Simulation summary

SrCaMgTeO6 [Cm] by r²SCAN -> lowest optical phonon at the zone centre (negative if imaginary) 46.32 cm⁻¹, mean electronic relative permittivity 3.459, long-wavelength refractive index (mean over directions) 1.860